{"formula": "Hf3Ti3Ge2Si(10-10) surface", "sg": "P-62m", "case": "slab thickness = 18.1 Å", "xc": "r2SCAN", "avg. NN distance rNN [Å]": 2.645, "z_max − z_min of the slab's atomic positions [Å]": 16.57, "shortest interatomic distance [Å]": 2.514}